monoclinic SnNbHf<sub>2</sub>S<sub>8</sub> in P2/m, uniaxial [001] strain of -1% by HSE06+D3(BJ) -> density of states within about 0.4 eV of the Fermi level 0.181 states/eV per atom, energy relative to the unstrained cell 0.813 meV/atom, uniaxial stress, positive in tension -1.393 GPa
L12 Cu<sub>3</sub>Pd in Pm-3m, uniaxial [001] strain of +1% by LDA (VWN) -> density of states within about 0.2 eV of the Fermi level 0.391 states/eV per atom, mean Fermi velocity 6.775 10⁵ m/s